Simulation summary

Within r2SCAN molecular dynamics, one impact of a neutral 25 eV He atom on bare W(100) (incident along the normal, on a line that passes 1.45 Å from W at the top and 1.35 Å from W 1.5 Å below the top, slab at 0 K, depths below the host's highest atom, negative above it) (remark: the total energy wasn't well conserved; one trajectory, not a mean) is found to have a ΔE_pot(t = 409.5 fs) of 13.94 eV.
Within r2SCAN on HSE06 geometries, Al on Hf's site next to La on Zr's site in HfZrO4 [Pc] (polar orthorhombic phase, Hf and Zr in alternate (001) planes, charge -1, spin 1/2, about C1 symmetry, nucleus: O with 1 Hf at 2.11 Å, 1 O at 2.11 Å and 2 Zr at 2.14 to 2.18 Å, 2.11 Å from the atom with the most spin) (remark: this charge is never the stable one; in a test radical the isotropic part was over 25% off the all-electron value) is found to have an isotropic part of the ¹⁷O hyperfine tensor of -92.2 MHz and an anisotropic part b of the ¹⁷O hyperfine interaction (A∥ = a_iso + 2b) of -73.8 MHz.